Simulation summary

Experimentally, NaNbO3 (Pbcm) has a band gap of 3.28 eV (approximate). When NaNbO3 (space group R3c) is calculated with PBE0@PBE, the calculated electronic band gap is 5.32 eV.
We ran PBEsol on the (11-20) facet of NiAgIn3 (space group P3m1) (film thickness 4.6 Å) and found that its calculated electronic band gap is 0.00 eV.